Simulation summary

AgCuS [Cmcm], (100) surface, 7.8 Å film
functional: PBEsol
mean NN distance: 2.261 Å
slab thickness between the outermost nuclei: 6.634 Å
minimum atomic pair distance r$_{min}$: 2.147 Å

W2MoS3Se3 [Cm]
functional: PET-OMat-S+D3(BJ) (machine-learned potential)
mean atomic volume: 18.8 Å3/atom

TiRuSi, (001) film, about 7 Å thick (on the ordered crystal's own axes), with Al for the outermost Si
functional: LDA
WF: 3.93 eV

rock salt TiN, substitutional phosphorus impurity at the nitrogen site, 1 out of 16
functional: PBE
lattice parameter a: 4.304 Å
average of the 6 shortest interatomic distances from the doping site: 2.304 Å
per-atom volume change ΔV/V$_0$: 3.935 %

HfZrTiN$_3$ [#156], substitutional tungsten impurity at the zirconium site, 1 out of 4
functional: PET-OMat-S (machine-learned potential)
substitution energy: 3.59 eV

ordered Sn$_{0.25}$Si$_{0.25}$Ge$_{0.5}$(11$\bar{2}$0) surface [#156], H-terminated 8.3 Å slab
functional: rev-vdW-DF2
E$_{vac}$ − E$_{CBM}$: 3.60 eV

WSSe [#8], 2D form, thickness of 3 layers
functional: HSE06@PBE
remark: doubtful
VBM depth below vacuum: 5.16 eV

ordered InP$_{0.5}$Sb$_{0.5}$(11$\bar{2}$0) surface [#160], 6.6-Å-thick slab
functional: PET-OMat-S (machine-learned potential)
surface energy γ: 0.40 J/m^2

PaSO [#216]
functional: PBEsol
remark: doubtful: the cell and its end members may not have kept one structure
enthalpy of mixing ΔH$_{mix}$ from the Fm$\bar{3}$m end members PaO$_2$ and PaS$_2$: 506.2 meV atom⁻¹

GaAlAs2 [Pmn21], (100) surface, 6.0 Å film
functional: PBEsol
VBM depth below vacuum: 5.23 eV

ordered Sn$_{0.5}$Si$_{0.5}$O$_2$(110) surface [#20], 15.3-Å-thick slab
functional: PBEsol
VBM depth below vacuum: 8.32 eV

CdSnP$_2$ [#160]
functional: PBE
lattice parameter a: 4.228 Å
unit-cell parameter c: 20.55 Å

TiNbRu$_2$(110) surface [#123], 8.6-Å-thick slab
functional: r2SCAN
remark: doubtful
near-Fermi-level density of states (DOS, window half-width ≈ 0.2 eV): 0.709 states/eV per atom

Sr$_3$ZrNb$_2$O$_9$ [#164]
functional: PBE
near-Fermi-level density of states (DOS, window half-width ≈ 0.4 eV): 0.232 states/eV per atom

B20 NiSi, substitutional bismuth impurity at the silicon site, dopant: Bi, 25%
functional: PBEsol
lattice parameter a: 4.814 Å
average of the 7 shortest interatomic distances from the doping site: 2.745 Å
per-atom volume change ΔV/V$_0$: 20.50 %

galena (PbS), neutral sulfur vacancy, 32-atom supercell, S-rich conditions
functional: PBE
E$_{form}$: 2.07 eV

MnCoPtNi [#25]
functional: SevenNet-0 (machine-learned potential)
E$_f$: -0.07 eV/atom

ordered Sc$_{0.5}$In$_{0.5}$N [#166], substitutional titanium impurity at the indium site, +1.6% (0001) biaxial strain ({111} of the parent cubic lattice), 1 out of 7 replaced
functional: PBEsol
lattice parameter a: 3.300 Å
unit-cell parameter c: 15.28 Å
average of the 6 shortest interatomic distances from the doping site: 2.203 Å
per-atom volume change ΔV/V$_0$: -0.857 %

Si2CGe [P3m1], N substituting for C (site 1 of 2), 1 in 8
functional: PBEsol
substitution energy: -0.27 eV

rock salt AgCl(001) surface [#225], 16.8-Å-thick slab
functional: MACE-MPA-0 (machine-learned potential)
surface energy γ: 0.14 J/m^2

GeSi$_2$(010) surface [#74], H-terminated 11.7 Å slab
functional: PBEsol
theoretical energy gap: 0.76 eV

TiVO$_4$(010) surface [#65], 9.9-Å-thick slab
functional: r2SCAN
remark: doubtful: it includes the strain energy of another functional's geometry
surface energy γ: 0.53 J/m^2

SiC$_3$ [#115]
functional: LDA
mean atomic volume: 7.7 Å3/atom

SnScSbTe$_4$, 2D form
functional: HSE06
remark: doubtful: the step to a band edge, which was taken from another method's bands, may not hold here
VBM depth below vacuum: 4.27 eV